Calculated properties

CaCuP in P63/mmc, (11-20) surface, 4.0 Å film / PBEsol / surface energy σ: 1.21 J m-2
cubic Ru₂CoSn in #225, silver replacing ruthenium (Ag_Ru), 1 of 16 replaced / PBE / a: 6.214 Å / avg. dopant–NN distance (8 neighbors): 2.744 Å / volume change per atom: 0.781 %
ScAlN2 in Pmmn, (010) surface, 6.5 Å film / r2SCAN / electron affinity: 2.45 eV
tetragonal zirconia (ZrO₂) in #137, (100)-oriented surface, slab thickness = 3.6 Å / HSE06@PBE / calculated electronic band gap: 5.42 eV [measured: bulk ZrO2 (tetragonal, P42/nmc): band gap 5.78 eV (direct)]
cubic KBi₂ in #227, neutral bismuth-site vacancy (V_Bi), cell size N_atoms = 24 / PBEsol (remark: doubtful: the k-mesh, or the interpolation on it, may be too coarse) / D(E) averaged from about 0.4 eV below to about 0.4 eV above E_F: 0.296 states/eV per atom
W2Mo in Fmmm, (010) surface, 8.9 Å film / LDA / D(E) averaged from about 0.2 eV below to about 0.2 eV above E_F: 0.853 states/eV per atom
bismuth (Bi), (0001) thin film, slab thickness of about 8 Å / r2SCAN / D(E) averaged from about 0.2 eV below to about 0.2 eV above E_F: 0.093 states/eV per atom
zinc-blende AlP in F-43m / AM05 / mean atomic volume: 20.6 Å³ per atom
orthorhombic Mg₆SiSn₂ in #71 / PET-OMAD-S (machine-learned potential) / mean atomic volume: 24.0 Å³ per atom
monoclinic Ga₂CS in #8, cadmium replacing gallium (Cd_Ga) (3-fold site), 1 in every 16, with +3.6% equibiaxial strain parallel to (101̄0) in the ordered crystal's frame / BLYP+U (remark: doubtful: the moment doesn't fit the electron count, so bands are partly filled on this k-mesh) / total magnetization of the cell: 0.777 μ_B / largest atomic spin magnetic moment: 0.117 μ_B
As₄P₃Br₃, neutral arsenic-site vacancy (V_As) (next to 1 As and 4 Br) in a sheet, cell size N_atoms = 30 / PBE / distance between the outermost atomic planes: 4.201 Å / average outward displacement of the defect's nearest neighbors: 0.015 Å / greatest distance moved by any host atom: 0.623 Å
trigonal Sc₃C₂F(112̄0) in #164, slab thickness = 8.3 Å / HSE06 / valence band maximum below the vacuum level: 3.55 eV
rhombohedral ZnLa₂TiO₆ in #148, neutral lanthanum-site vacancy (V_La), cell size N_atoms = 30 / PBE / average outward displacement of the defect's nearest neighbors: 0.257 Å / greatest distance moved by any host atom: 0.258 Å
mohite (dicopper tin trisulfide), (010)-oriented surface, slab thickness = 11.6 Å / PBE / surface energy σ: 0.39 J m-2
ScLuO3 in C2/m, (001) surface, 17.6 Å film / MACE-MPA-0 (machine-learned potential) / surface energy σ: 0.86 J m-2
TiVSi4 in P21/m / LDA / D(E) averaged from about 0.4 eV below to about 0.4 eV above E_F: 0.481 states/eV per atom